Simulation summary

Task: estimate the r2SCAN meta-GGA result for rhombohedral Fe₆Pd₁₂Au (R3̄, rhombohedral).
Answer: mean Bader basin volume (Fe) 11.1 Å³, mean Bader basin volume (Pd) 15.8 Å³ and mean Bader basin volume (Au) 17.2 Å³

Task: estimate the r2SCAN meta-GGA result for tetragonal ZrNi₄P₂ (P4₂/mnm, tetragonal).
Answer: states at the Fermi level per eV per atom of its element (Zr 4d) 1.09, states at the Fermi level per eV per atom of its element (Ni 3d) 0.93 and states at the Fermi level per eV per atom of its element (P 3p) 0.31